First-principles data

Compound, Space group, Case, Method, Result
NaAlSe2, I-42d, -1.6% uniaxial strain along [110], r²SCAN, "mh* (harmonic average over directions) 0.640 m_0; total energy per atom referenced to zero strain 0.248 meV atom⁻¹; σ (uniaxial, tension positive) -0.192 GPa"
CaPbAl2O5, Cm, -, MGGAC, strong-absorption onset (α = 10 μm⁻¹) 3.257 eV; reflectance at 589 nm 13.84 %; real refractive index (589 nm) 2.185; optical extinction coefficient at a wavelength of 589 nm 0.000; real refractive index (193 nm) 2.080; optical extinction coefficient at a wavelength of 193 nm 0.935